Calculated properties

| formula | system | functional | remark | result |
|---|---|---|---|---|
| amorphous Ga-Zn-O with Ga:Zn = 1:5 | O vacancy holding one H (charge 0; as H on metal; the missing O was bonded to 2 Ga and 1 Zn; nearest metals Ga at 1.7 Å, Zn at 2.0 Å, Ga at 2.9 Å, Zn at 3.0 Å and Zn at 3.3 Å) | HSE | not checked against measurements; a learned potential made the glass; it may ionize in a larger cell | energy with respect to the mean of the two adjacent charge states (positive means this state is never stable) 0.48 eV |
| amorphous In-Ga-Zn oxide (In:Ga:Zn = 10:1:1) | O vacancy (charge +1; the missing O was bonded to 3 In; nearest metals In at 2.2 Å, In at 2.3 Å, In at 2.8 Å, Zn at 3.6 Å and In at 3.7 Å) | HSE | not checked against measurements; a learned potential made the glass; it may ionize in a larger cell | energy with respect to the mean of the two adjacent charge states (positive means this state is never stable) 0.98 eV |
| amorphous In-Ga-Zn oxide (In:Ga:Zn = 1:3:6) | interstitial H (charge 0; as H on metal; nearest metals Zn at 1.8 Å, Zn at 1.8 Å, Ga at 2.9 Å, Ga at 2.9 Å and Zn at 3.2 Å) | HSE | not checked against measurements; a learned potential made the glass; the structure isn't a minimum in HSE06 | energy above the mean of the adjacent charge states, positive if this form is never stable, only the hydride counted at -1 1.97 eV |
| amorphous In-Ga-Zn oxide (In:Ga:Zn = 1:4:1) | O vacancy holding one H (charge 0; as H on metal; the missing O was bonded to 1 In and 2 Ga; nearest metals Ga at 1.7 Å, Ga at 2.1 Å, In at 3.0 Å, Ga at 3.2 Å and Ga at 3.3 Å) | HSE | not checked against measurements; a learned potential made the glass; it may ionize in a larger cell | energy with respect to the mean of the two adjacent charge states (positive means this state is never stable) 1.69 eV |